Computed values

1. wurtzite AlN (P63mc), Au on Al's site, charge +1, spin 3/2, about C3v symmetry, nucleus: Au with 4 N at 2.11 to 2.12 Å, part of the defect and with the most spin: HSE (remark: transition-metal guests' couplings missed their lab check; the orbital term is left out, and may be large) isotropic part of the ¹⁹⁷Au hyperfine tensor -134 MHz, ¹⁹⁷Au anisotropic hyperfine coupling b (A∥ = a + 2b) -0.41 MHz